Computed values

Formula	System	Theory	Remark	Result
splitting of cyclo[CH(O)CH2CH2CHCHCH] into cyclohexa-1,3-diene and atomic oxygen on ruthenium (10-15) (all species adsorbed)	chd: 1,3-cyclohexadiene	harmonic transition-state theory on r2SCAN+rVV10//rev-vdW-DF2	the same calculation in rev-vdW-DF2 missed its lab check on barriers	log10 of the forward rate constant in s⁻¹ (200 °C) 9.6; log10 of the forward rate constant in s⁻¹ (300 °C) 10.3; log10 of the forward rate constant in s⁻¹ (400 °C) 10.8; log10 of the backward rate constant in s⁻¹ (300 °C, per site at unit coverages) -3.2
CCC(a) → C2(a) + C(a) on the rhodium (211) surface	-	harmonic transition-state theory on optB88-vdW//rev-vdW-DF2	the same calculation in rev-vdW-DF2 missed its lab check on barriers	log10 of the forward rate constant in s⁻¹ (200 °C) 2.0; log10 of the forward rate constant in s⁻¹ (300 °C) 3.9; log10 of the forward rate constant in s⁻¹ (400 °C) 5.3; log10 of the backward rate constant in s⁻¹ (300 °C, per site at unit coverages) -4.1
surface step Ir(CH2CHCH2)3* + H* → Ir(CH2CHCH2)2* + CH3CHCH2* on the (211) face of iridium	-	harmonic transition-state theory on RPBE//rev-vdW-DF2	a much lower path may exist; only an estimate, as no saddle converged	log10 of the forward rate constant in s⁻¹ (200 °C, per site at unit coverages) -6.0; log10 of the forward rate constant in s⁻¹ (300 °C, per site at unit coverages) -2.5; log10 of the forward rate constant in s⁻¹ (400 °C, per site at unit coverages) -0.1; log10 of the backward rate constant in s⁻¹ (300 °C, per site at unit coverages) -12.0
CH2CH* → CH2* + CH* step on the Al-terminated (110) facet of γ-TiAl	-	harmonic transition-state theory on optB88-vdW//rev-vdW-DF2	the same calculation in rev-vdW-DF2 missed its lab check on barriers	log10 of the forward rate constant in s⁻¹ (200 °C) 4.8; log10 of the forward rate constant in s⁻¹ (300 °C) 6.3; log10 of the forward rate constant in s⁻¹ (400 °C) 7.4; log10 of the backward rate constant in s⁻¹ (300 °C, per site at unit coverages) -1.1
the reaction CH3NH* → CH3* + NH* on Mo(110)	-	harmonic transition-state theory on optB88-vdW//rev-vdW-DF2	the same calculation in rev-vdW-DF2 missed its lab check on barriers	log10 of the forward rate constant in s⁻¹ (200 °C) 0.8; log10 of the forward rate constant in s⁻¹ (300 °C) 3.0; log10 of the forward rate constant in s⁻¹ (400 °C) 4.5; log10 of the backward rate constant in s⁻¹ (300 °C, per site at unit coverages) -9.0
the reaction IrCp(CO)2* + H* → Ir(CO)2* + CpH* on Si-terminated IrSi(011) (axes b < a < c)	-	harmonic transition-state theory on optB88-vdW//rev-vdW-DF2	the same calculation in rev-vdW-DF2 missed its lab check on barriers; the saddle is only one stage's, and another may be higher; DFT didn't follow the whole path; an earlier saddle may be higher	log10 of the forward rate constant in s⁻¹ (200 °C, per site at unit coverages) 2.4; log10 of the forward rate constant in s⁻¹ (300 °C, per site at unit coverages) 4.2; log10 of the forward rate constant in s⁻¹ (400 °C, per site at unit coverages) 5.4; log10 of the backward rate constant in s⁻¹ (300 °C, per site at unit coverages) -8.2
hydrogen transfer from adsorbed SiH3CH3 to the Si-terminated TiSi(210) surface (b < c < a setting) to form adsorbed SiH2CH3	-	harmonic transition-state theory on r2SCAN+rVV10//rev-vdW-DF2	the same calculation in rev-vdW-DF2 missed its lab check on barriers	log10 of the forward rate constant in s⁻¹ (200 °C) 10.6; log10 of the forward rate constant in s⁻¹ (300 °C) 11.1; log10 of the forward rate constant in s⁻¹ (400 °C) 11.4; log10 of the backward rate constant in s⁻¹ (300 °C, per site at unit coverages) 9.3; log10 of the reaction probability per collision from the gas (300 °C) 0.0
Ti(NH2)(HF)F3* → Ti(NH2)F3* + HF* on N/Ti-terminated TiN(100)	-	harmonic transition-state theory on rev-vdW-DF2	this method missed its lab check on barriers; freeing the products takes more than this barrier; a reactant or product has no intact minimum	log10 of the forward rate constant in s⁻¹ (200 °C) 11.0; log10 of the forward rate constant in s⁻¹ (300 °C) 11.3; log10 of the forward rate constant in s⁻¹ (400 °C) 11.5
CHOH* → CH* + OH* on Ni(111)	-	harmonic transition-state theory on optB88-vdW//rev-vdW-DF2	the same calculation in rev-vdW-DF2 missed its lab check on barriers	log10 of the forward rate constant in s⁻¹ (200 °C) 6.5; log10 of the forward rate constant in s⁻¹ (300 °C) 7.6; log10 of the forward rate constant in s⁻¹ (400 °C) 8.4; log10 of the backward rate constant in s⁻¹ (300 °C, per site at unit coverages) 0.6
the reaction Al(CH3CH(CH2)CH3)2(dmap)* → Al(CH3CH(CH2)CH3)(dmap)* + CH3CH(CH2)CH3* on Al-terminated θ-CuAl2(001)	dmap: 1-dimethylamino-2-propoxide	harmonic transition-state theory on r2SCAN+rVV10//rev-vdW-DF2	the same calculation in rev-vdW-DF2 missed its lab check on barriers	log10 of the forward rate constant in s⁻¹ (200 °C) 4.1; log10 of the forward rate constant in s⁻¹ (300 °C) 5.6; log10 of the forward rate constant in s⁻¹ (400 °C) 6.7; log10 of the backward rate constant in s⁻¹ (300 °C, per site at unit coverages) 1.9; log10 of the reaction probability per collision from the gas (300 °C) 0.0
the reaction CH2CCHCCH* → CH2CCHC* + CH* on Ni/Si-terminated NiSi(111)	-	harmonic transition-state theory on optB88-vdW//rev-vdW-DF2	the same calculation in rev-vdW-DF2 missed its lab check on barriers; the saddle has no imaginary mode on a rigid slab; a much lower path may exist	log10 of the forward rate constant in s⁻¹ (200 °C) -8.9; log10 of the forward rate constant in s⁻¹ (300 °C) -5.2; log10 of the forward rate constant in s⁻¹ (400 °C) -2.5; log10 of the backward rate constant in s⁻¹ (300 °C, per site at unit coverages) -0.4; log10 of the reaction probability per collision from the gas (300 °C) 0.0
reaction CH* → C* + H* on Si-terminated MnP-type RhSi(011) (axes b < a < c)	-	harmonic transition-state theory on RPBE//rev-vdW-DF2	-	log10 of the forward rate constant in s⁻¹ (200 °C) -1.6; log10 of the forward rate constant in s⁻¹ (300 °C) 1.0; log10 of the forward rate constant in s⁻¹ (400 °C) 2.8; log10 of the backward rate constant in s⁻¹ (300 °C, per site at unit coverages) 5.9
Cl abstraction from adsorbed cyclo[CH(SiCl)CHCHCHCH] giving adsorbed cyclo[CH(Si)CHCHCHCH] and adsorbed Cl on Ni-terminated δ-Ni2Si(100) (b < a < c setting)	-	harmonic transition-state theory on rev-vdW-DF2	this method missed its lab check on barriers; no saddle, as the path falls straight to the products	log10 of the forward rate constant in s⁻¹ (200 °C) 12.2; log10 of the forward rate constant in s⁻¹ (300 °C) 12.2; log10 of the forward rate constant in s⁻¹ (400 °C) 12.2; log10 of the backward rate constant in s⁻¹ (300 °C, per site at unit coverages) 9.5
reaction between RuCl2(CO)3 and SiI3 adsorbates giving surface-bound RuCl(CO)3 and SiClI3 on the (110) face of CsCl-type RuSi terminated by both ruthenium and silicon	-	harmonic transition-state theory on optB88-vdW//rev-vdW-DF2	the same calculation in rev-vdW-DF2 missed its lab check on barriers; further bonds break past the saddle	log10 of the forward rate constant in s⁻¹ (200 °C, per site at unit coverages) 2.4; log10 of the forward rate constant in s⁻¹ (300 °C, per site at unit coverages) 4.4; log10 of the forward rate constant in s⁻¹ (400 °C, per site at unit coverages) 5.7; log10 of the backward rate constant in s⁻¹ (300 °C, per site at unit coverages) 13.1
reaction AlCpI* → Al(Cp)* + I* on Al/Sc-terminated Al3Sc(111)	-	harmonic transition-state theory on optB88-vdW//rev-vdW-DF2	the same calculation in rev-vdW-DF2 missed its lab check on barriers	log10 of the forward rate constant in s⁻¹ (200 °C) 12.2; log10 of the forward rate constant in s⁻¹ (300 °C) 12.2; log10 of the forward rate constant in s⁻¹ (400 °C) 12.2; log10 of the backward rate constant in s⁻¹ (300 °C, per site at unit coverages) 10.9
Si(CH3)(CHCH2)* → SiCH3* + CH2CH* on Cu(111)	-	harmonic transition-state theory on optB88-vdW//rev-vdW-DF2	the same calculation in rev-vdW-DF2 missed its lab check on barriers; the saddle has no imaginary mode on a rigid slab	log10 of the forward rate constant in s⁻¹ (200 °C) 5.5; log10 of the forward rate constant in s⁻¹ (300 °C) 6.7; log10 of the forward rate constant in s⁻¹ (400 °C) 7.6; log10 of the backward rate constant in s⁻¹ (300 °C, per site at unit coverages) 12.2
reaction Al(EtCp)I2* → Al(EtCp)I* + I* on Al/Ir-terminated IrAl(110)	-	harmonic transition-state theory on optB88-vdW//rev-vdW-DF2	the same calculation in rev-vdW-DF2 missed its lab check on barriers; the barrier may be too low, as DFT didn't follow the whole path; the barrier may be far too high, as the path may not begin at the reactant's lowest pose	log10 of the forward rate constant in s⁻¹ (200 °C) 9.2; log10 of the forward rate constant in s⁻¹ (300 °C) 10.0; log10 of the forward rate constant in s⁻¹ (400 °C) 10.5; log10 of the backward rate constant in s⁻¹ (300 °C, per site at unit coverages) 6.8; log10 of the reaction probability per collision from the gas (300 °C) 0.0
reaction of Rh(CH3CH(CH2)CH3)Cl2* with H* to form RhCl2* and CH3CH(CH3)CH3* on Al/Rh-terminated RhAl(110)	-	harmonic transition-state theory on r2SCAN+rVV10//rev-vdW-DF2	the same calculation in rev-vdW-DF2 missed its lab check on barriers	log10 of the forward rate constant in s⁻¹ (200 °C, per site at unit coverages) 5.3; log10 of the forward rate constant in s⁻¹ (300 °C, per site at unit coverages) 6.7; log10 of the forward rate constant in s⁻¹ (400 °C, per site at unit coverages) 7.8; log10 of the backward rate constant in s⁻¹ (300 °C, per site at unit coverages) 2.1
the reaction Mo(Cp)* → Mo* + (Cp)* on Mo/N-terminated β-Mo2N(001)	-	harmonic transition-state theory on RPBE//rev-vdW-DF2	no saddle, and the path may rise further	log10 of the forward rate constant in s⁻¹ (200 °C) -3.6; log10 of the forward rate constant in s⁻¹ (300 °C) -0.7; log10 of the forward rate constant in s⁻¹ (400 °C) 1.3; log10 of the backward rate constant in s⁻¹ (300 °C, per site at unit coverages) 13.1
the reaction Ni(cyclo[C(CHCH3)CHCHCHCH])(EtCp)* → Ni(EtCp)* + cyclo[C(CHCH3)CHCHCHCH]* on Al/Ni-terminated NiAl(110)	-	harmonic transition-state theory on rev-vdW-DF2	this method missed its lab check on barriers; no saddle, as the path falls straight to the products	log10 of the forward rate constant in s⁻¹ (200 °C) 11.2; log10 of the forward rate constant in s⁻¹ (300 °C) 11.5; log10 of the forward rate constant in s⁻¹ (400 °C) 11.8; log10 of the backward rate constant in s⁻¹ (300 °C, per site at unit coverages) 0.9
reaction of Al(CH3CH(CH2)CH3)3Cl* with RuCl(CO)3* to form Al(CH3CH(CH2)CH3)2Cl* and Ru(CH3CH(CH2)CH3)Cl(CO)3* on aluminum-terminated RuAl(100)	-	harmonic transition-state theory on r2SCAN+rVV10//rev-vdW-DF2	the same calculation in rev-vdW-DF2 missed its lab check on barriers; a much lower path may exist	log10 of the forward rate constant in s⁻¹ (200 °C, per site at unit coverages) -9.0; log10 of the forward rate constant in s⁻¹ (300 °C, per site at unit coverages) -5.2; log10 of the forward rate constant in s⁻¹ (400 °C, per site at unit coverages) -2.5; log10 of the backward rate constant in s⁻¹ (300 °C, per site at unit coverages) -2.5
reaction TiCp2* → Ti(cyclo[CCHCHCHCH])(Cp)* + H* on Al-terminated Al3Ti(110)	-	harmonic transition-state theory on RPBE//rev-vdW-DF2	a bond is so stretched that an adsorbate may be little more than its pieces; the barrier may be too low, as DFT didn't follow the whole path	log10 of the forward rate constant in s⁻¹ (200 °C) 4.3; log10 of the forward rate constant in s⁻¹ (300 °C) 5.8; log10 of the forward rate constant in s⁻¹ (400 °C) 6.8
reaction cyclo[CH(SiCl3)CHCHCHCH]* → (Cp)* + SiCl3* on Co/Si-terminated CoSi2(110)	-	harmonic transition-state theory on RPBE//rev-vdW-DF2	-	log10 of the forward rate constant in s⁻¹ (200 °C) -4.1; log10 of the forward rate constant in s⁻¹ (300 °C) -0.8; log10 of the forward rate constant in s⁻¹ (400 °C) 1.5; log10 of the backward rate constant in s⁻¹ (300 °C, per site at unit coverages) -3.8; log10 of the reaction probability per collision from the gas (300 °C) -21.0